When an O atom (neighbours Zn at 1.97 Å (which has 5 O), Zn at 1.98 Å (3 O), In at 2.06 Å (5 O), Zn at 2.43 Å (4 O); 2.81 Å from the defect) at interstitial H (charge -1; as H on metal; nearest metals Zn at 1.6 Å, Zn at 1.7 Å, In at 2.7 Å, In at 3.4 Å and Ga at 3.6 Å) in amorphous In-Ga-Zn oxide (In:Ga:Zn = 5:1:6) is calculated with r2SCAN (remark: such values missed their lab check; a learned potential made the glass; usually not the lowest form at this charge; includes a lasting rearrangement of the glass), the ¹⁷O quadrupolar coupling constant C_Q is 4.26 MHz and the quadrupolar asymmetry parameter ηQ is 0.70.